Computed values

We ran r²SCAN+rVV10 on the etch step *Al + *OH + HCl(g) → *Al-Cl + H2O(g) (HCl turning OH into H2O) on hydroxylated α-Al₂O₃(0001) surface (15.3 bridging OH/nm²) (simulation cell with a 1.37 nm² cross-section parallel to the surface) and found that its zero-point correction to the adsorption energy before reaction is 0.06 eV and its zero-point correction to the reaction energy (from the separated reactants to the separated products) is 0.02 eV.
When the etch step (*Si)2(*SiCl)SiCl + Cl(g) → (*Si)(*SiCl)SiCl2 + *Si• (Cl• breaking the Si-Si back bond) on mono-Cl-terminated Si(100)-(2×1) (one Cl bonded to each dimer atom) (simulation cell with a 1.18 nm² cross-section parallel to the surface) is calculated with r²SCAN+rVV10 (remark: without the halogen atom's spin-orbit coupling), the zero-point correction to the adsorption energy before reaction is 0.01 eV.
We ran r²SCAN+rVV10 on the reaction O-AlMeCl* + NH3 → O-AlCl(NH2)* + CH4 (co-reactant's ligand exchange; following O-H* + AlMe2Cl → O-AlMeCl* + CH4; the grafted Al is bonded to one O and one OH of the surface) on α-cristobalite SiO₂(101) surface with a single-silanol density of 4.9 nm⁻² (cell cross-section 1.63 nm² parallel to the surface) and found that its zero-point correction to the adsorption energy before reaction is 0.12 eV and its zero-point correction to the reaction energy (from the separated reactants to the separated products) is 0.01 eV.
We ran r²SCAN+rVV10 on the etch step (*Ge)SiF3 + HF(g) → *GeH + SiF4(g) (HF breaking the last Si-Ge back bond; once the site has reacted with 2 F2) on Si0.5Ge0.5(100)-(2×1), with one F on each dimer atom (at a site where one Si atom starts bonded to F at 1.56, F at 1.59, F at 1.59, Ge at 2.36 Å, 1.22 nm² cell) (remark: one random arrangement of the alloy) and found that its zero-point correction to the adsorption energy before reaction is 0.08 eV.
We ran r²SCAN+rVV10 on the reaction SiH3(g) + H* → SiH4(g) (abstraction by a radical) at a surface Ge atom on H-covered Ge(110) (1.36 nm² cell) (remark: the surface has already gained unpaired spins) and found that its zero-point correction to the adsorption energy before reaction is 0.07 eV.
When the reaction C2H4(g) → C2H4* (addition to dangling bonds; one C atom bonds to each site) at two neighbouring atoms of a step's edge (bare C and bare C) on 4H-SiC(0001) with single-bilayer steps and hydrogen passivation everywhere but the reaction site (cell cross-section 2.62 nm² parallel to the surface) is calculated with r²SCAN+rVV10, the zero-point correction to the adsorption energy before reaction is 0.03 eV and the zero-point correction to the reaction energy (from the separated reactants to the product) is 0.21 eV.
We ran r²SCAN+rVV10 on the reaction O-H* + SiMe3(OMe) → O-SiMe3* + MeOH (first ligand exchange) on hydroxylated HfO₂ (monoclinic) (1̄11), 2.3 terminal + 2.3 bridging OH/nm^2 (cell cross-section 1.31 nm² parallel to the surface) and found that its zero-point correction to the adsorption energy before reaction is 0.00 eV and its zero-point correction to the reaction energy (from the separated reactants to the separated products) is 0.01 eV.
When the reaction O-H* + AlMe2(OiPr) → O-AlMe(OiPr)* + CH4 (first ligand exchange) on OH-functionalized amorphous InGaZnO₄ (6.9 groups/nm²) (calculated in a cell of 1.16 square nanometers) is calculated with r²SCAN+rVV10 (remark: includes a rearrangement of the surface; one patch of a glass that a learned potential made), the zero-point correction to the adsorption energy before reaction is 0.04 eV.